DFT results

| crystal | space group | system | theory | result |
|---|---|---|---|---|
| AgMo | No. 65 | uniaxially strained by -1% along [001] | PBE | lattice constant a 3.399 Å; lattice constant b 4.111 Å; lattice constant c 4.695 Å; density 10.32 g/cm³; mean distance to the nearest neighbour 2.667 Å; shortest distance from Mo to its first shell of neighbours 2.667 Å |
| AgCoCuO2 | No. 62 | - | PBE+U | lattice constant a 8.155 Å; lattice constant b 3.018 Å; lattice constant c 10.46 Å |